DFT results

Crystal & Case & Functional & Remark & Integrated IR absorption intensity per cell, summed over both in-plane polarisations [km/mol] \\
\hline
(101) surface of α-cristobalite SiO$_2$ with 4.9 Q³ silanols/nm² & band of the bend of CH bonded to two C (mixed with the skeletal bend at C bonded to two C and Si; the 7th highest in wavenumber of 8 such; one mode per cell) at the reacting site after the step O-H* + SiPh(OMe)3 → O-SiPh(OMe)2* + MeOH, slab model with a cell area of 1.6 nm² & PBEsol & not checked against measurements; another conformer than in r2SCAN+rVV10; the product may have lower forms; rough, from few k-points & 28 \\